crystal  space group  theory  ε1 at 633 nm  optical dielectric constant (imaginary part, 633 nm)
Sc3ZnGa3Ge2  P-62m  DFT-r2SCAN  2.8  24